formula  symmetry  system  functional  remark  result
cobalt (Co)  No. 194  free-standing [0001] nanowire (d = 1.05 nm), 33 atoms per unit cell  RPBE on rescaled PBEsol geometries  a lower magnetic state may have been missed  maximum magnetic moment per atomic site 2.07 μB; minimum atomic magnetic moment m_min (negative when opposite to the largest moment) 1.65 μB; net total of the atom-resolved magnetic moments (33-atom cell) 58.99 μB
cobalt monosilicide (CoSi)  No. 198  free-standing [111] nanowire (d = 0.75 nm), Co16Si16 per period, 32 atoms in total  PBEsol on rescaled r2SCAN geometries  partly reconstructed from the ideal cut; a lower magnetic state may have been missed  maximum magnetic moment per atomic site 1.49 μB; minimum atomic magnetic moment m_min (negative when opposite to the largest moment) -0.09 μB; net total of the atom-resolved magnetic moments (32-atom cell) 6.64 μB
iridium (Ir)  No. 225  free-standing [100] nanowire (d = 0.65 nm), 9 atoms per unit cell  PBEsol on rescaled r2SCAN geometries  functionals differ widely on its moments; its moments gain little, and may vanish with more k-points  maximum magnetic moment per atomic site 0.00 μB
Al  Fm-3m  cleavage through a sheet of Ti on Al sites in the (111) plane, 3.63 Ti per nm² or 1 per 4 primitive cells of the plane, neutral cell, cut between atomic planes 2.30 Å apart  r²SCAN  -  maximum local magnetic moment at a rigid opening of 2.2 Å 0.61 μB; largest magnetic moment on any atom after complete rigid separation 0.65 μB